DFT results

[LDA] RhRbF6 [R-3m]: formation enthalpy = -2.03 eV/atom
[GGA-PBEsol] YGaN2 [P-4m2], -0.5% uniaxial strain along [100]: atomic volume = 14.4 A^3/atom
[GGA-PBEsol] Al2PtIrMg4 [P-6m2]: bulk elastic modulus = 98 GPa
[HSE] RuAl [I41/amd]: density of states within about 0.2 eV of the Fermi energy = 0.526 states/eV per atom, ⟨vF⟩ = 4.393 10⁵ m/s
[WC] Ca2BaSb2 [P-3m1]: calculated minimum direct band gap = 1.462 eV
[PET-OMat-S (machine-learned potential)] Ni2W [Immm] (remark: without LO-TO splitting): highest optical phonon frequency at Γ = 256 cm⁻¹
[r²SCAN] CuSrBaO2Se [I4/mmm], under biaxial strain of +1% in the (001) plane: strain component in the direction normal to (001) = -0.519 %
[GGA-PBEsol] rock-salt CaO, at 4 GPa: static relative permittivity = 14.1; vs experiment: CaO (Fm-3m) at ambient pressure: static permittivity = 11.8 (ceramic, at 1 MHz)